Simulation summary

* Pb2Sn2Se3Te in Pmmm, neutral tellurium vacancy, 32 atoms per supercell, pure elements as reference: r2SCAN-L (remark: doubtful: it includes the strain energy of another functional's geometry) defect formation enthalpy ΔHf 1.86 eV
* Zr2Sn in I4/mcm, neutral tin vacancy, Zr-rich case, periodic cell with 24 atoms: DFT (r2SCAN) defect formation enthalpy ΔHf 1.42 eV
* YPtAu2 in I4/mmm, (100) surface, 8.1 Å film: DFT (PBEsol) theoretical Eg 0.00 eV
* HfSn2Se6 in P-31m, nanosheet, 3-layer stack: r2SCAN+D3(BJ) ionization energy 6.40 eV
* Au2Ag3Zn6, (001) film, about 10 Å thick (on the ordered crystal's own axes): PBEsol+D3(BJ) electron work function 4.59 eV
* TaNbIrAl3 in P63mc: BEEF-vdW E_f -0.61 eV per atom
* HfZrAg2 in P4mm: HSE12 C33 151.8 GPa, C44 75.32 GPa, VRH Poisson's ratio 0.293
* germanium disulfide in P42/nmc: vdW-DF C33 24.48 GPa, C44 9.40 GPa, VRH Poisson's ratio 0.264
* HfPt2 in I4/mmm: PET-OMAD-S (machine-learned potential) (remark: without LO-TO splitting) highest Γ-point phonon frequency 155 cm^-1
* NbWS4 in P1: SG4 density of states N(E) averaged over approximately EF ± 0.4 eV 0.458 states/eV per atom
* Ag7Cu3(110) surface in P4mm, slab thickness = 6.0 Å: DFT (r2SCAN) surface formation energy 1.14 J m⁻²
* Ti2In2N in R-3m: AM05 density of states N(E) averaged over approximately EF ± 0.2 eV 0.567 states/eV per atom
* TaTi2Sn2Se10 in C2/m, nanosheet, 2-layer stack: MS-PBEl theoretical Eg 0.00 eV
* copper metasilicate in Pmma, vanadium-on-copper substitution, 25% V substitution: LDA+U+SOC (remark: not the ground state) total spin moment per cell 3.991 μ_B, highest spin magnetic moment among all atomic sites 1.839 μ_B, max. abs. orbital moment on a single atom 0.100 μ_B
* CrFe5Ni6(100) surface in C2/m, slab thickness = 6.1 Å: DFT (PBEsol) (remark: doubtful) electron work function 5.12 eV
* Ti5WRu4(101) surface in P4/mmm, slab thickness = 9.0 Å: optB88-vdW electron work function 3.33 eV
* Pd5Sn2 in Ibam: HISS theoretical Eg 0.00 eV
* HfZrIr6Ge8 in Cm: DFT (r2SCAN) density ρ 12.44 g/cm3, average nearest-neighbor distance ⟨dNN⟩ 2.500 Å, a-axis length 11.38 Å, b lattice parameter 7.610 Å, c-axis length 8.374 Å, lattice parameter β (conventional cell) 132.5 deg
* Zr6AlTe2 in P31m, bromine-on-tellurium substitution, 1 in every 6 substituted: hybrid DFT (HSE06) density of states N(E) averaged over approximately EF ± 0.4 eV 0.602 states/eV per atom
* Ru4FeAl5 in P4/mmm: MACE-MPA-0 (machine-learned potential) C44 111.8 GPa, VRH Poisson's ratio 0.217, longitudinal acoustic velocity (polycrystalline average) 6.374 km s⁻¹, vt (polycrystal) 3.834 km s⁻¹, θD^el 532.1 K
* La4YSe5(001) surface in I4/m, slab thickness = 9.0 Å: DFT (LDA) electron work function 2.71 eV
* Ge8S3Se5 in Pm, antimony-on-sulfur substitution (site 2 of 3), 1 in every 6 substituted: SOGGA (remark: doubtful: it includes the strain energy of another functional's geometry) substitutional energy 1.13 eV
* Cu2Ni3Ge2(0001) surface in R-3m, slab thickness = 12.3 Å: optPBE-vdW electron work function 4.35 eV
* ZrTi3Sb2P2 in P3m1: MN15-L density of states N(E) averaged over approximately EF ± 0.4 eV 0.379 states/eV per atom
* zirconium titanate(110) surface in I41md, slab thickness = 7.1 Å: HSEsol (remark: doubtful: it includes the strain energy of another functional's geometry) surface formation energy 1.14 J m⁻²
* Ag3In2GaSe6 in C2: DFT (r2SCAN) a-axis length 8.626 Å, b lattice parameter 11.58 Å, c-axis length 13.65 Å, lattice parameter β (conventional cell) 108.4 deg
* Pt3Ag2 in P-3m1, (10-11) surface, 9.4 Å film: DFT (PBEsol) density of states N(E) averaged over approximately EF ± 0.2 eV 0.869 states/eV per atom
* RuCo4Si5(110) surface in P4/mmm, slab thickness = 8.0 Å: DFT (r2SCAN) surface formation energy 0.99 J m⁻²
* In3GaAl3P7 in Imm2, Cd substituting for In (site 1 of 3), 1 in 6: DFT (r2SCAN) theoretical maximum bandgap in the neighbourhood of the Fermi energy 1.572 eV, theoretical E_gap (HOMO-LUMO) 0.000 eV
* LaPd8In2 in P-1: DFT (PBEsol) a-axis length 4.140 Å, b lattice parameter 6.481 Å, c-axis length 7.489 Å
* AuBiO2(001) surface in P21/m, slab thickness = 11.8 Å: hybrid DFT (HSE06) surface formation energy 0.13 J m⁻²
* PbGe2Br6, neutral bromine vacancy (next to 3 Ge) in a sheet, 27-atom supercell: DFT (LDA) electron work function 5.07 eV